formula; case; functional; remark; reaction energy [eV]
gallium dangling bond back-bonded to three nitrogen atoms near the interface of SiO2 on polar GaN faces; 0.7 Å into the GaN from interface 1, the Ga face, (0001), of GaN against SiO2, total charge 0, reaction: among the atoms of Ga-H + NH3, a step that breaks Ga-H and N-H and forms Ga-N and H-H; r2SCAN; "one path at one site in one model; not checked against measurements"; 1.22
host Si-O bond close to the interface of an amorphous La2O3 film on amorphous SiO2; 2.7 Å into the amorphous SiO2 from interface 1, total charge 0, reaction: among the atoms of Si-O + HF, a step that breaks La-F, La-O, La-O, La-O, La-F, O-Si and O-H and forms La-O, La-O, La-O, La-O, La-H, O-H and Si-F; HSE06; "one path at one site in one model; may include a change elsewhere in the stack; not checked against measurements"; 0.47
regular Al–O bond near the Al2O3/Si(001) interface; 1.8 Å into the amorphous Al2O3 from interface 1, the upper (001) face of Si against Al2O3, total charge 0, reaction: Al-O + H2O → Al-OH + H-O; r2SCAN+rVV10; "one path at one site in one model; an end point may not be fully relaxed; the path dips below its start; not checked against measurements"; -0.39
a regular Zr-O bond near the interface of orthorhombic Hf0.5Zr0.5O2(100) on amorphous SiO2; 0.6 Å into the orthorhombic Hf0.5Zr0.5O2 from interface 1, total charge 0, reaction: Zr-O + H2O → Zr-OH + H-O; r2SCAN+rVV10; "one path at one site in one model; not checked against measurements"; -0.36
O dangling bond with one Si back-bond near the SiO2/Si0.5Ge0.5(001) interface, with the Si0.5Ge0.5 strained to Si; 5.3 Å into the amorphous SiO2 from interface 1, total charge 0, reaction: O-H + H′2 → O-H′ + HH′; r2SCAN; "one path at one site in one model; the reactants have a lower arrangement; the products have a lower arrangement; the same calculation in HSE06 missed its lab check"; -0.06
Si dangling bond back-bonded to two C and one O near the SiO2/3C-SiC(001) interface; 0.8 Å into the 3C-SiC from interface 1, total charge 0, reaction: Si• + H2 → Si-H + H; RPBE; "one path at one site in one model; the reactants have a lower arrangement; the products have a lower arrangement; the same calculation in HSE06 missed its lab check"; 0.87